Calculated properties

[r2SCAN with HSE06's shift] Ta₁₈.₅Y₈Hf₃.₂Al₂.₂O₆₈.₁ glass (remark: a learned potential made the glass): theoretical Tauc band gap = 4.90 eV, real part of the refractive index at 633 nm = 2.052
[r²SCAN] amorphous As45Ge20Se35 (remark: a learned potential made the glass): static k value = 12.2
[r2SCAN with HSE06's shift] amorphous Ge50Se38Te12 (remark: a learned potential made the glass): real part of the refractive index at 1550 nm = 3.997
[r²SCAN] amorphous Hf74La18Si8 oxide (remark: a learned potential made the glass): static k value = 19.1
[r2SCAN+rVV10] Al₂₆.₃La₁₂.₃Hf₂.₆Zr₂.₆O₃₁.₄N₂₄.₇ glass (remark: a learned potential made the glass): density = 4.921 g/cm3, Young's modulus (Y) = 126 GPa, mean number of nearest neighbours around a cation = 4.97, mean nearest-neighbour bond distance = 2.137 angstrom, ΔE_form = -2.52 eV atom⁻¹
[r²SCAN] amorphous Ta52Ti21Ge20Nb7 oxide (remark: a learned potential made the glass): static k value = 16.2
[r2SCAN with HSE06's shift] Ti₂₀.₃Si₁₃O₆₆.₇ glass (remark: a learned potential made the glass): theoretical Tauc band gap = 4.36 eV, real part of the refractive index at 633 nm = 1.959
[r2SCAN with HSE06's shift] Si₂₁.₁Al₁₂Sr₃.₃O₆₃.₆ glass (remark: a learned potential made the glass): theoretical Tauc band gap = 6.61 eV, real part of the refractive index at 633 nm = 1.546